| compound | space group | system | theory | electron effective mass m* [m₀] |
|---|---|---|---|---|
| Li2BaSiO4 | I-42m | +2% biaxial strain in the (100) plane, other dimensions held | TASK | 0.69 |